First-principles data

With HSE06+D3(BJ), we obtain for an interstitial H atom close to the interface of amorphous Al2O3 with single-layer MoS2 (depth 0.3 Å in 1L-MoS2 (from interface 2), 1 O neighbours at q = +1, 1 S neighbours at q = -1) (remark: one site in one model; one charge is only metastable; includes a wider rearrangement of the stack; its depth differs with its charge; this method missed its lab check) a transition level above valence band of monolayer MoS2 (+1/0) of 5.12 eV, a transition level below conduction band of monolayer MoS2 (+1/0) of -3.00 eV, a transition level above valence band of amorphous Al2O3 (+1/0) of 6.25 eV, a transition level below conduction band of amorphous Al2O3 (+1/0) of -0.81 eV, a transition level above valence band of monolayer MoS2 (+1/-1) of 3.52 eV and a transition level below conduction band of monolayer MoS2 (+1/-1) of -1.40 eV.

Calculations on an interstitial H atom close to the interface of amorphous HfO2 with single-layer MoS2 (depth 0.4 Å in 1L-MoS2 (from interface 2), 1 O neighbours at q = +1, 1 S neighbours at q = -1) with HISS (remark: one site in one model; a metastable level in HSE06; the same calculation in HSE06 missed its lab check) yield a transition level above valence band of monolayer MoS2 (0/-1) of 1.82 eV.